First-principles data

With r²SCAN with HSE06 band edges, we obtain for a Ba antisite on the Sn site (BaSn) in Ruddlesden-Popper Ba₂SnO₄ (optimal growth conditions for forming the defect) an energy of formation for net charge -1 with the electron chemical potential at the VBM of 5.28 eV and an energy of formation for net charge -2 with the electron chemical potential at the VBM of 7.61 eV.
With r²SCAN with HSE06 band edges, we obtain for Cl on O's site in SrHg2O2Cl2 (P21/c) (site 4e at 0.33 0.08 1.0, in equilibrium with the phases into which the crystal would decompose) an energy of formation for net charge +1 with the electron chemical potential at the VBM of -0.98 eV.
With r²SCAN with HSE06 band edges, we obtain for a Ni-on-Ti substitution (NiTi) in Ruddlesden-Popper Ca₃Ti₂O₇ (optimal growth conditions for forming the defect) an energy of formation for net charge +3 with the electron chemical potential at the VBM of -0.94 eV, an energy of formation for net charge +2 with the electron chemical potential at the VBM of -0.70 eV and an energy of formation for net charge 0 with the electron chemical potential at the VBM of 0.50 eV.
With r²SCAN with HSE06 band edges, we obtain for an Al interstitial (Alᵢ) in Al₄SiO₈ (C2/m) (optimal growth conditions for forming the defect) an energy of formation for net charge +2 with the electron chemical potential at the VBM of -3.17 eV and an energy of formation for net charge +1 with the electron chemical potential at the VBM of -0.59 eV.